Simulation summary

| compound | space group | functional | density [g/cm³] | energy above competing phases [meV/atom] | cohesive energy [eV/atom] | states at Fermi level [per eV per atom] |
|---|---|---|---|---|---|---|
| Sn4As2Se | R3m, rhombohedral | r²SCAN+rVV10 | 6.43 | 44 | 3.39 | 0.20 |